Calculated properties

| Crystal | Symmetry | Theory | Remark | K0 [GPa] |
|---|---|---|---|---|
| Mo4Co3 | P6/mmm | PBEsol | - | 291 |
| Ba3ScO | Pm-3m | r2SCAN | - | 27 |
| orthorhombic MgCa3S3O | Amm2 | PBEsol | - | 60 |
| monoclinic Y5LaN6 | C2/m | PBEsol | - | 162 |
| rhombohedral Al4RhYGe2 | R-3m | PET-OMAD-S (machine-learned potential) | - | 89 |
| hexagonal ScCaB4 | P6/mmm | PBEsol | - | 159 |
| monoclinic Ir5Fe | Cm | PBEsol | - | 337 |
| orthorhombic ordered KNi2Te0.5Se1.5 | Amm2 | SevenNet-0 (machine-learned potential) | doubtful: it relaxed to a cell whose proportions differ from the given one's by over 8% | 26 |
| CaRhNiSi2 | I-4m2 | PBEsol | - | 124 |
| hexagonal InAuZr | P-62m | PBEsol | - | 133 |
| hexagonal AlCrTi4N2 | P-6m2 | PET-OMat-S (machine-learned potential) | - | 164 |
| tetragonal MnFe2GeN | I4/mcm | PBEsol | not the ground state | 243 |
| rhombohedral Sn3Cu2Au | R-3 | PBEsol | - | 93 |
| orthorhombic BiZrHf | Pnma | PBEsol | - | 108 |
| trigonal InZn6SrBa | P3m1 | SevenNet-l3i5 (machine-learned potential) | - | 37 |
| monoclinic Au3Pd4Ta2 | C2/m | PBEsol | - | 223 |
| tetragonal CdCsAs | P4/nmm | PET-OMAD-S (machine-learned potential) | - | 20 |
| orthorhombic ordered Sr0.5Ca1.5Ge | Pmc21 | PET-OMat-S (machine-learned potential) | - | 33 |
| orthorhombic Hg6CdSeS6 | Imm2 | r2SCAN | - | 57 |
| tetragonal SnAu2Sr3 | P4/mmm | PBEsol | - | 43 |
| cubic RhAsSe | P213 | PET-OMAD-S (machine-learned potential) | - | 135 |
| monoclinic Pt4Fe3Ti2 | C2/m | r2SCAN | - | 204 |
| orthorhombic ZrAuAgK2Te4 | C222 | r2SCAN | - | 22 |
| tetragonal CuCo5Ti2 | I4/mmm | EAM (force field) | - | 145 |